DFT results

When a (010)-oriented surface of Cd3S2Te (Imm2) (t_film = 6.4 Å) is calculated with LDA (remark: doubtful: it includes the strain energy of another functional's geometry), the surface formation energy is 0.52 J/m^2.

When a Cr substitutional on Mn (Cr_Mn) in Yb2MnSe4 (I41/amd) (on 1 of 4 sublattice sites) is calculated with HSE (remark: 4f moments left out), the total magnetic moment per cell is 19 μ_B and the largest atomic spin magnetic moment is 4.443 μ_B.

We ran N12-SX on a slab cut parallel to the (001) plane of BaSnCuSe3 (thickness ≈ 9 Å, indices referred to the ordered cell) and found that its computed E_gap is 0.00 eV.

When ordered PbS0.625Se0.375 (Cm) is calculated with SevenNet-0 (machine-learned potential), the bulk elastic modulus is 46 GPa.